{"formula": "ordered In0.6Ga0.4Te(001) surface", "sg": "No. 139", "case": "15.0-Å-thick slab", "xc": "DFT-HSE06", "density of states within about 0.2 eV of the Fermi energy [states/eV per atom]": 0.384}
{"formula": "Sr2NiCuP2", "sg": "P-6m2", "case": "(11-20) surface, 4.0 Å film", "xc": "DFT-PBEsol", "density of states within about 0.2 eV of the Fermi energy [states/eV per atom]": 0.729}